Computed values

[PBEsol] α-cristobalite SiO2(101) with 4.9 single silanols per nm², band of the Si-O stretch of OH bonded to Ga and Si (one mode per cell) at the reacting site after the step O-H* + GaMe3 → O-GaMe2* + CH4, 1.6 nm² cell (remark: the product may have lower forms): average length of the stretching bonds = 1.670 angstrom